Formula; System; Functional; Remark; Enthalpy at 298 K relative to the separated reactants [kJ/mol]
reactant-side complex (gas-phase oxidative addition, Pt(CH₃)₂ + SiHCl₃ → PtH(SiCl₃)(CH₃)₂); S = 0; PBE0-D3(BJ)//ωB97X-D3(BJ); not checked against measurements; -81.6
the reactant complex of the gas-phase protolysis WO(OH)F3 + H2O → WO(OH)2F2 + HF; singlet; r2SCAN-D4//ωB97X-D3(BJ); not checked against measurements; -75.0